The reaction Mo(PhEt)2 → C16H19Mo* + H* (by C-H scission; Mo(PhEt)2 = bis(ethylbenzene)molybdenum) at a full inhibitor layer of ethanol (bound by EtOH → C2H5O* + ½ H2; 5.9 per nm²), less one molecule per cell, on bare Mo(110) (1.54 nm² cell, gas at 10 Pa) was studied in transition-state theory on rev-vdW-DF2//r2SCAN+rVV10 (remark: not checked against measurements; an unconfirmed saddle; assumes that the H is carried off; the inhibitors move aside, over an unknown barrier; the reference layer relaxed to a lower form; with estimated vibrations), where its common logarithm of the net per-site reaction rate in s⁻¹ at 150 °C, competition from other reactions ignored equals -5.0, its common logarithm of the net per-site reaction rate in s⁻¹ at 250 °C, competition from other reactions ignored equals -4.4 and its common logarithm of the net per-site reaction rate in s⁻¹ at 350 °C, competition from other reactions ignored equals -4.0.
The reaction O-H* + HfCl4 → O-HfCl3* + HCl at a full inhibitor layer of butanoic acid (bound by nPrCOOH + OH* → C4H7O2* + H2O; 3.4 per nm²) on amorphous SiO2 film surface with an areal OH density of 4.1/nm² (1.45 nm² cell, gas at 10 Pa) was studied in transition-state theory on r2SCAN+rVV10 (remark: not checked against measurements; from a constrained structure, not a true saddle; one patch of a glass that a learned potential made; the slab has a lower form; with estimated vibrations), where its common logarithm of the net per-site reaction rate in s⁻¹ at 150 °C, competition from other reactions ignored equals -10.4, its common logarithm of the net per-site reaction rate in s⁻¹ at 250 °C, competition from other reactions ignored equals -5.9 and its common logarithm of the net per-site reaction rate in s⁻¹ at 350 °C, competition from other reactions ignored equals -3.5.
Within transition-state theory on rev-vdW-DF2//r2SCAN+rVV10, the reaction Ru(EtCp)2 → C14H17Ru* + H* (by C-H scission; Ru(EtCp)2 = bis(ethylcyclopentadienyl)ruthenium) at a full inhibitor layer of ethanol (bound by EtOH → C2H5O* + ½ H2; 5.4 per nm²), less one molecule per cell, on clean Co(0001) (1.47 nm² cell, gas at 10 Pa) (remark: not checked against measurements; an unconfirmed saddle; assumes that the H is carried off; the reference layer relaxed to a lower form; with estimated vibrations) is found to have a common logarithm of the net per-site reaction rate in s⁻¹ at 150 °C, competition from other reactions ignored of -11.4, a common logarithm of the net per-site reaction rate in s⁻¹ at 250 °C, competition from other reactions ignored of -9.5 and a common logarithm of the net per-site reaction rate in s⁻¹ at 350 °C, competition from other reactions ignored of -8.1.
Within transition-state theory on optB88-vdW//r2SCAN+rVV10, the reaction O-H* + HfCl4 → O-HfCl3* + HCl at a full inhibitor layer of butylphosphonic acid (bound by BuPO3H2 + OH* → PC4H10O3* + H2O; 5.4 per nm²), less one molecule per cell, on amorphous Al2O3 film surface with an areal OH density of 7.2/nm² (1.11 nm² cell, gas at 10 Pa) (remark: not checked against measurements; from a constrained structure, not a true saddle; one patch of a glass that a learned potential made; the products lie above the transition state; the reference layer relaxed to a lower form; the slab has a lower form; the top may be a constrained point on the way into the layer; with estimated vibrations) is found to have a common logarithm of the net per-site reaction rate in s⁻¹ at 150 °C, competition from other reactions ignored of -0.9, a common logarithm of the net per-site reaction rate in s⁻¹ at 250 °C, competition from other reactions ignored of -0.4 and a common logarithm of the net per-site reaction rate in s⁻¹ at 350 °C, competition from other reactions ignored of -0.1.
Within transition-state theory on ωB97M-V//r2SCAN+rVV10, the reaction O-H* + Hf(NEtMe)4 → O-Hf(NEtMe)3* + HNEtMe (Hf(NEtMe)4 = tetrakis(ethylmethylamido)hafnium) at a full inhibitor layer of aniline (bound by aniline + OH* → C6H6N* + H2O; 4.2 per nm²), less one molecule per cell, on amorphous HfO2 with 6.7 OH per nm² (1.19 nm² cell, gas at 10 Pa) (remark: not checked against measurements; a surface atom is drawn up, over an unknown barrier; an unconfirmed saddle; crowded by its periodic images; one patch of a glass that a learned potential made; with estimated vibrations) is found to have a common logarithm of the net per-site reaction rate in s⁻¹ at 150 °C, competition from other reactions ignored of -8.8, a common logarithm of the net per-site reaction rate in s⁻¹ at 250 °C, competition from other reactions ignored of -8.1 and a common logarithm of the net per-site reaction rate in s⁻¹ at 350 °C, competition from other reactions ignored of -7.5.
The reaction O-H* + HfCl4 → O-HfCl3* + HCl at a full inhibitor layer of acetic acid (bound by AcOH + OH* → C2H3O2* + H2O; 3.4 per nm²) on W native oxide, modeled as a-WO3 with 4.1 OH/nm² (1.46 nm² cell, gas at 10 Pa) was studied in transition-state theory on r2SCAN+rVV10 (remark: not checked against measurements; from a constrained structure, not a true saddle; one patch of a glass that a learned potential made; with estimated vibrations), where its common logarithm of the net per-site reaction rate in s⁻¹ at 150 °C, competition from other reactions ignored equals -5.6, its common logarithm of the net per-site reaction rate in s⁻¹ at 250 °C, competition from other reactions ignored equals -2.8 and its common logarithm of the net per-site reaction rate in s⁻¹ at 350 °C, competition from other reactions ignored equals -2.4.
Within transition-state theory on rev-vdW-DF2//r2SCAN+rVV10, the reaction iPrOH → OiPr* + H* (by O-H scission; iPrOH = isopropanol) on bare Cu(111) (0.88 nm² cell, gas at 10 Pa) (remark: this method missed its lab check on sticking probabilities; assumes that the H is carried off) is found to have a common logarithm of the net per-site reaction rate in s⁻¹ at 150 °C, competition from other reactions ignored of -4.8, a common logarithm of the net per-site reaction rate in s⁻¹ at 250 °C, competition from other reactions ignored of -3.7, a common logarithm of the net per-site reaction rate in s⁻¹ at 350 °C, competition from other reactions ignored of -3.0 and a common logarithm of the net per-site reaction rate in s⁻¹ at 450 °C, competition from other reactions ignored of -2.4.
The reaction N-H* + Hf(NMe2)4 → N-Hf(NMe2)3* + HNMe2 (Hf(NMe2)4 = tetrakis(dimethylamido)hafnium) at a full inhibitor layer of 1,2,4-triazole (bound by triazole + NH2* → C2H2N3* + NH3; 3.4 per nm²), less one molecule per cell, on amorphous Si3N4 with 4.3 NH2 and 4.3 NH per nm² (1.16 nm² cell, gas at 10 Pa) was studied in transition-state theory on HSE06-D3(BJ)//r2SCAN+rVV10 (remark: not checked against measurements; its edge-sharing tetrahedra may be unusually reactive; one patch of a glass that a learned potential made; the slab has a lower form; with estimated vibrations), where its common logarithm of the net per-site reaction rate in s⁻¹ at 150 °C, competition from other reactions ignored equals -4.8, its common logarithm of the net per-site reaction rate in s⁻¹ at 250 °C, competition from other reactions ignored equals -5.0 and its common logarithm of the net per-site reaction rate in s⁻¹ at 350 °C, competition from other reactions ignored equals -5.2.